{"formula": "CuFeI4", "sg": "I-4", "xc": "DFT-HSE06", "remark": "not the ground state; doubtful: it includes the strain energy of another functional's geometry", "ΔHf [eV per atom]": -0.51}
{"formula": "Zn2AsBr", "sg": "I-42d", "xc": "rev-vdW-DF2", "ΔHf [eV per atom]": -0.47}
{"formula": "BAs", "sg": "P63/mmc", "xc": "RPA@r2SCAN", "ΔHf [eV per atom]": 0.97}
{"formula": "ZrTa3Si2Ge2Te4", "sg": "Fmm2", "xc": "r2SCAN+D3(BJ)", "ΔHf [eV per atom]": -0.49}
{"formula": "HfZr2SnC4", "sg": "P3m1", "xc": "DFT (LDA)", "remark": "doubtful: it includes the strain energy of another functional's geometry", "ΔHf [eV per atom]": 0.03}
{"formula": "WRu2Pt", "sg": "P4/mmm", "xc": "RPA@r2SCAN", "ΔHf [eV per atom]": -0.18}
{"formula": "WVSiGe3", "sg": "Amm2", "xc": "DFT-PBEsol", "ΔHf [eV per atom]": -0.21}
{"formula": "NiSn4", "sg": "Fmmm", "xc": "optPBE-vdW", "ΔHf [eV per atom]": -0.05}
{"formula": "Mg2ZrTiN4", "sg": "P2/m", "xc": "DFT-HSE06", "ΔHf [eV per atom]": -1.43}
{"formula": "Ca4AlAs", "sg": "P4/mmm", "xc": "DFT-r2SCAN", "ΔHf [eV per atom]": -0.63}
{"formula": "Sn7S2Se2Te3", "sg": "C2/m", "xc": "r2SCAN+SOC", "remark": "doubtful: it includes the strain energy of another functional's geometry", "ΔHf [eV per atom]": -0.32}
{"formula": "SrAu4Sb", "sg": "F-43m", "xc": "DFT-HSE06", "ΔHf [eV per atom]": -0.41}
{"formula": "ZrPd5", "sg": "Cmmm", "xc": "AM05", "remark": "doubtful: it includes the strain energy of another functional's geometry", "ΔHf [eV per atom]": -0.60}
{"formula": "PdGeSi", "sg": "I4mm", "xc": "LAK", "ΔHf [eV per atom]": 0.25}
{"formula": "Cu2CaSnSSe3", "sg": "Cm", "xc": "DFT-HSE06", "ΔHf [eV per atom]": -0.80}
{"formula": "In2GaAs2Bi", "sg": "Cm", "xc": "AM05", "remark": "doubtful: it includes the strain energy of another functional's geometry", "ΔHf [eV per atom]": -0.11}
{"formula": "AgO", "sg": "P42/mmc", "measured": "Ag2O2 (P21/c): formation enthalpy -5.8 kcal/mol (298 K)", "xc": "BLYP", "ΔHf [eV per atom]": -0.23}
{"formula": "CuAgCdSnS2Te2", "sg": "C2", "xc": "DFT-HSE06", "ΔHf [eV per atom]": -0.37}
{"formula": "AgAuZnCl4", "sg": "I-4", "xc": "DFT-r2SCAN", "ΔHf [eV per atom]": -0.74}
{"formula": "NbCuSe2", "sg": "P63mc", "xc": "PET-OMat-S (machine-learned potential)", "ΔHf [eV per atom]": -0.57}
{"formula": "YOBr", "sg": "R-3m", "xc": "DFT (LDA)", "ΔHf [eV per atom]": -3.54}
{"formula": "chalcopyrite CuGaTe2", "sg": "I-42d", "measured": "formation enthalpy -168.2 kJ/mol", "xc": "BEEF-vdW", "ΔHf [eV per atom]": -0.29}
{"formula": "NbRuRhPt", "sg": "Pmmm", "xc": "PET-OMAD-S (machine-learned potential)", "ΔHf [eV per atom]": -0.51}
{"formula": "BeAu2", "sg": "I4/mmm", "xc": "SCAN+rVV10", "ΔHf [eV per atom]": -0.27}